Crystal & Symmetry & Functional & Width of the fully spin-polarized energy window below the VBM [eV] & E_CBM(opposite spin) − E_CBM [eV] \\
\hline
Am(CO3)F & P-62m & r²SCAN & 0.12 & 0.00 \\
RbTl2MnBr6 & P1 & r2SCAN+U+rVV10 & 0.07 & 2.79 \\